First-principles data

InSe, 2D slab, uniaxial strain of +4% parallel to the shortest primitive vector, no Poisson relaxation | PBE | reciprocal of the direction-averaged inverse hole effective mass 0.716 m0 | elastic strain energy 7.447 meV atom⁻¹ | σ_2D (uniaxial, tensile positive) 0.977 N/m